{"compound": "Pd₂Al", "space_group": "I4/mcm", "method": "mBEEF", "formation energy [eV per atom]": -0.81}
{"compound": "FeNi₅", "space_group": "P4/mmm", "system": "(001) biaxial strain, ε = +2%", "method": "PBEsol+DMFT", "largest lasting moment of a d shell in the paramagnet [μB]": 2.272, "largest instantaneous moment of a d shell [μB]": 2.623}